crystal, space group, system, functional, remark, result
"freestanding (001)-oriented HfO2 thin film 6 cation layers thick, cut from the ferroelectric orthorhombic Pca2_1 phase", -, "polar axis c, with 1 × (OH⁻ added on the positive face and H⁺ added on the negative face) per 26 Å² cell", one-shot HSE06 on r2SCAN+rVV10 orbitals and geometries, "not checked against measurements; rough, as the bare film leaves this phase", "energy change from the bare film (per pair of charges put on the faces, taking up H2O, negative if favorable) -0.331 eV"
a-In2O3, -, "In atom (bonded to 5 O; 3.94 Å from the defect) at interstitial H (charge -1; as a hydroxyl; nearest metals In at 2.5 Å, In at 2.5 Å, In at 2.6 Å, In at 2.8 Å and In at 2.8 Å)", LAK on r2SCAN geometries, "such values missed their lab check, which had only other elements; a learned potential made the glass; it may ionize in a larger cell; metals trap two of the electrons, and in HSE06 such forms are almost never as stable as charge +1; includes a lasting rearrangement of the glass", quadrupole coupling C_Q of ¹¹⁵In -134 MHz
aqueous reaction of the singlet octahedral complex [HfF3(OH)2(H2O)]⁻ to give the singlet trigonal-bipyramidal complex [HfF3(OH)2]⁻, -, balanced by liquid water, PBE0-D3(BJ)/SMD//B3LYP-D4 with no outer waters, not checked against measurements, standard Gibbs energy change at 25 °C 10.0 kJ/mol
cubic Y2O3, Ia-3, "interstitial H, charge 0, spin 1/2, about C3 symmetry, nucleus: H with 6 O at 2.43 to 2.51 Å and 4 Y at 2.44 to 2.48 Å, part of the defect and with the most spin", hybrid DFT (HSE06), this charge is never the stable one, isotropic ¹H hyperfine coupling a 1135 MHz; axial ¹H hyperfine coupling b (A∥ = a + 2b) 0.85 MHz; net spin on the atom (in its Voronoi cell) 0.625 electrons; net s spin on the atom (in its PAW sphere) 0.303 electrons
aqueous cleavage of the Si-H bond of Si(NH2)3-H (a cluster model of hydrogen-rich nitride or polysilazane) by OH⁻, -, "3 further explicit waters, etchant at 1 mol/L, associative path", r2SCAN-D4/SMD//B3LYP-D4, this method missed its lab check, "Gibbs energy of the reactant complex relative to the separated reactants (25 °C) 25.8 kJ/mol; Gibbs energy of the first transition state relative to the separated reactants (Si-O forms and H transfer, 25 °C) 55.2 kJ/mol; Gibbs energy of the first intermediate relative to the separated reactants (adduct, 25 °C) 24.0 kJ/mol; Gibbs energy of the second transition state relative to the separated reactants (Si-H breaks, 25 °C) 49.4 kJ/mol; Gibbs energy of the second intermediate relative to the separated reactants (with the bond broken and a new group on the center, 25 °C) 8.5 kJ/mol; Gibbs energy of the third transition state relative to the separated reactants (H transfer, 25 °C) 5.7 kJ/mol"
gas-phase reaction SiF3Br → SiF3 + Br, -, -, PBE0-D3(BJ), -, Si-Br distance to the leaving ligand in the reactant 2.159 Å; total Wiberg-Mayer bond order to the leaving ligand 1.01; relaxed force constant of the bond that breaks 282 N/m; Bader charge on the leaving ligand in the reactant -0.69 e; electronic dissociation energy to unrelaxed fragments 422 kJ/mol
clean NiSi(010) surface (indexed in Pnma with b as the shortest axis), -, "C atom (bonded to H, C and S, and to Ni of the surface) of intact adsorbed thiophene, coverage 0.89 per nm²", PBEsol ΔSCF on r2SCAN+rVV10 geometries, "not checked against measurements; the thin slab distorts; the surface is metastable, as it has a lower form", "core-level C 1s binding-energy shift (relative to C bonded to H, C and S in gaseous thiophene, after adding the adsorbate-free surface's work function) -1.09 eV"
amorphous Si3N4 with 4.3 NH2 and 4.3 NH per nm², -, "Mo(CO)6 adsorbed on a full inhibitor layer of acetic acid (bound by AcOH + NH2* → C2H3O2* + NH3; 4.3 per nm²), less one molecule per cell,, 1.16 nm² cell", transition-state theory on ωB97M-V//r2SCAN+rVV10, not checked against measurements; one patch of a glass that a learned potential made; the slab has a lower form; with estimated vibrations, Arrhenius activation energy of molecular desorption (250 °C) 0.56 eV; log10 of the rate constant of molecular desorption in s⁻¹ (150 °C) 9.7; log10 of the rate constant of molecular desorption in s⁻¹ (250 °C) 11.0; log10 of the rate constant of molecular desorption in s⁻¹ (350 °C) 11.9
diamond cubic Si, Fd-3m, "W on Si's site, neutral, 2 unpaired electrons", HSE06 (partly with r2SCAN force constants) + T-matrix and Boltzmann transport, "the same calculation in r2SCAN missed its lab check; leaves out scattering by the defect's spin or reorientation; from a small supercell, whose images affect the defect strongly", threshold defect concentration (lowering the lattice thermal conductivity at 300 K by 10%) 1.5e+18 cm⁻³; threshold defect concentration (lowering the lattice thermal conductivity at 300 K by 50%) 3.6e+19 cm⁻³
a-SiO2 slab with 4.1 surface OH per nm², -, "reaction O-H* + HfCl4 → O-HfCl3* + HCl at a full inhibitor layer of trimethoxy(phenyl)silane (bound by SiPh(OMe)3 + H* → SiC8H11O2* + CH4O; 2.1 per nm²), 1.45 nm² cell", rev-vdW-DF2//r2SCAN+rVV10, not checked against measurements; one patch of a glass that a learned potential made; the slab has a lower form, "transition-state energy (relative to the separated reactants) -0.44 eV; activation barrier (from the adsorbed state) 0.61 eV; shift of the transition-state energy by the inhibitor (inhibited less uninhibited surface, each at its best site) 0.02 eV; reaction energy (from the separated reactants to the adsorbed products) -0.62 eV; reaction energy (from the separated reactants to the separated products) -0.36 eV"
amorphous SiOCN containing 11 atomic percent hydrogen (modeled as Si40O40N18C10H14), -, "one NH3 molecule, at one cell's lowest site, centred 2.25 Å from the nearest atom of the undisturbed glass, closest contact H to O 2.10 Å", rev-vdW-DF2 on r2SCAN+rVV10 geometries, not checked against measurements; the glass is a bond-switching model, "solution energy (from the free gas, negative if bound) -0.64 eV"
aqueous cleavage of the Si-As bond of SiH2(OH)-AsH2 (a cluster model of arsenic-doped silicon) by water, -, "3 further explicit waters, in pure water, direct path with no adduct", ωB97M-V/C-PCM//B3LYP-D4, this method missed its lab check, "Gibbs energy barrier at 25 °C (largest rise from the reactants or any minimum reached first) 76.5 kJ/mol; log10 of the Eyring rate per bond in s⁻¹ (25 °C, in pure water) -0.6"
V_N near the Si2N2O/Si(001) interface, -, "4.6 Å into the amorphous Si2N2O from interface 2, at a site bonded to 3 Si", hybrid DFT (HSE06), one site in one model; shallow levels aren't counted, stable charge across the gap of Si 1 e
amorphous InGaZnO4 (cooled at 3 K/ps), -, "O atom (bonded to 1 In, 1 Ga and 2 Zn at 1.80 to 2.23 Å), defect-free, quenched sample 8", HSE06 on r2SCAN geometries, such values missed their lab check; a learned potential made the glass, quadrupole coupling C_Q of ¹⁷O -2.75 MHz
wurtzite AlN with B on 12.5% of the cation sites and Y on 12.5% of the cation sites, -, "stress-free, one quasi-random Al36B6Y6N48 cell", r2SCAN+rVV10, -, density 3.587 g/cm³; effective polar phonon frequency (perpendicular to c) 584 cm-1; effective polar phonon frequency (along c) 550 cm-1
a-InGaO (In:Ga = 1:1), -, "Ga atom (bonded to 4 O; 3.48 Å from the defect) at interstitial H (charge -1; as H on metal; nearest metals Ga at 1.7 Å, In at 2.0 Å, Ga at 3.3 Å, In at 3.3 Å and In at 3.4 Å)", DFT (r2SCAN), "not checked against measurements; a learned potential made the glass; usually not the lowest form at this charge; without the cell's charged background, about 0.2 eV higher per unit of positive charge; with the core hole its sign may differ", initial-state Ga 1s binding-energy shift (relative to its element's mean in the defect-free film) -0.28 eV; initial-state Ga 1s binding-energy shift (relative to the same atom without the defect) 0.00 eV
clean W(110), -, "HfCl4 adsorbed on a full inhibitor layer of 1-hexyne (bound by BuCCH → C6H9* + ½ H2; 5.4 per nm²), less one molecule per cell,, 1.48 nm² cell", rev-vdW-DF2//r2SCAN+rVV10, not checked against measurements, molecular adsorption energy (negative if bound) -0.32 eV
the gas-phase dissociative electron attachment e⁻ + GaMe3(OMe2) → GaMe2(OMe2)⁻ (as loosely held pieces) + CH3, -, -, B2GP-PLYP-D3(BJ)//ωB97X-D3(BJ), not checked against measurements, thermochemical threshold energy at 0 K 2.62 eV
amorphous 2:1:2 indium-gallium-zinc oxide, -, "O atom (bonded to 1 In and 3 Zn at 1.87 to 2.17 Å), defect-free, quenched sample 2", r2SCAN with semicore states, such values missed their lab check; a learned potential made the glass, quadrupole coupling C_Q of ¹⁷O 1.76 MHz
reaction [MoO2(OH)2(H2O)] + C7H6O3 ⇌ [MoO2(C7H5O3)(OH)(H2O)] + H2O in aqueous solution, -, "ligand, in any protonation state: salicylate", ωB97M-V/SMD//B3LYP-D4 with 12 explicit outer waters plus a DLPNO-CCSD(T) correction found without them, "not checked against measurements, and ωB97M-V/SMD's mean absolute error on binding constants is 1.8 log units", log10 of the equilibrium constant at 25 °C 7.8
m-zirconia, -, "S substitutional on O, on the O site with 3 Zr neighbours at a mean 2.09 Å, net spin 0 μB at charge +2 and 1 μB at charge +1", DFT (r2SCAN), it has rearranged away from the named sites; one charge is never the lowest (negative U), mass-weighted displacement ΔQ between the charge states (+2/+1) 4.06 amu^½ Å; largest displacement of an atom between the charge states (+2/+1) 0.43 Å
reaction CF3OO(g) → CF3(g) + O2(g), -, parent molecule: trifluoromethylperoxyl radical, r2SCAN-D4//ωB97X-D3(BJ), not checked against measurements, bond dissociation energy at 0 K 1.42 eV
"the aqueous cleavage of the Si-C bond of Si(OH)3-CH2Cl (a cluster model of a low-k film, as made or after a plasma) by HF", -, "3 further explicit waters, etchant at 1 mol/L, associative path", r2SCAN-D4/SMD//B3LYP-D4, this method missed its lab check, "Gibbs energy of the reactant complex relative to the separated reactants (25 °C) 10.4 kJ/mol; Gibbs energy of the first transition state relative to the separated reactants (Si-F forms and 2 H transfers, 25 °C) 47.4 kJ/mol; Gibbs energy of the intermediate relative to the separated reactants (adduct, 25 °C) 30.9 kJ/mol; Gibbs energy of the second transition state relative to the separated reactants (Si-C breaks and 2 H transfers, 25 °C) 133.4 kJ/mol; Gibbs energy of the product complex relative to the separated reactants (25 °C) -106.2 kJ/mol"
"TiO2(001) (anatase, hydroxylated, terminal OH at 4.7 nm⁻²)", -, "C atom (in C5H16NSi, which has no bond to the surface; bonded to 3 H and N; one of 2 alike) of reacted SiMe3(NMe2) (turned into C5H16NSi (with H from the slab, with no bond to the surface)), coverage 0.78 per nm²", r2SCAN on r2SCAN+rVV10 geometries, the real surface's full reconstruction is left out; other products may be lower, "Bader charge of C (ground state) 0.27 e; Bader charge of C (with the core hole, counting its charge) -0.80 e; adsorbate's gain of Bader electrons with the core hole (which overstates the charge transfer) 0.07"